DFT results

NbMnCoAl (#216) (-0.5% isotropic strain within the (001) plane) was studied in MACE-MPA-0 (machine-learned potential), where its lowest optical-branch frequency at the BZ center (negative for an imaginary mode) equals 212.5 cm^-1.

Within PET-OMat-S+D3(BJ) (machine-learned potential), InBN2 (P-4m2) is found to have a lowest optical-branch frequency at the BZ center (negative for an imaginary mode) of 242.8 cm^-1.

Cs4HfTiCl12 (R-3m) was studied in GGA-PBE, where its lowest optical-branch frequency at the BZ center (negative for an imaginary mode) equals 22.20 cm^-1.

titanium monosilicide (TiSi) (#65) (+0.5% isotropic strain within the (010) plane) was studied in MACE-MPA-0 (machine-learned potential), where its lowest optical-branch frequency at the BZ center (negative for an imaginary mode) equals 153.4 cm^-1.

MgCdZnO3 (#156) (ε_[0001] = +1.5%, uniaxial) was studied in GGA-PBE, where its lowest optical-branch frequency at the BZ center (negative for an imaginary mode) equals 61.30 cm^-1.

HfPI (#156) was studied in PET-MAD-S 1.6+D3(BJ) (machine-learned potential), where its lowest optical-branch frequency at the BZ center (negative for an imaginary mode) equals 85.33 cm^-1.

Within r²SCAN, BaCd2Sb2 (#164) (keeping the BaCd2As2 lattice) is found to have a lowest optical-branch frequency at the BZ center (negative for an imaginary mode) of 50.30 cm^-1.

TaMoS2Se2 (#187) (-1.2% isotropic strain within the (0001) plane) was studied in PBE+D3(BJ), where its lowest optical-branch frequency at the BZ center (negative for an imaginary mode) equals 26.21 cm^-1.